a-InGaZnO (In:Ga:Zn = 2:3:1), Ga atom (bonded to 5 O; 3.91 Å from the defect) at an O vacancy (charge 0; the missing O was bonded to 1 In, 1 Ga and 1 Zn; nearest metals Ga at 1.4 Å, Zn at 2.0 Å, In at 2.0 Å, In at 3.3 Å and Zn at 3.4 Å) / LAK on r2SCAN geometries (remark: such values missed their lab check; a learned potential made the glass) / ⁷¹Ga QCC (C_Q): -9.1 MHz
neutral Zr atom interacting with a neutral Rh atom in vacuum, lowest electronic state found, relative to the separated-atom limit / scalar-relativistic ωB97M-V (remark: not checked against measurements) / interaction energy at a separation of 1.3 Å: 36.54 eV / interaction energy at a separation of 1.4 Å: 19.73 eV / interaction energy at a separation of 1.5 Å: 9.390 eV / interaction energy at a separation of 1.6 Å: 3.164 eV / interaction energy at a separation of 1.8 Å: -2.521 eV / interaction energy at a separation of 2 Å: -4.130 eV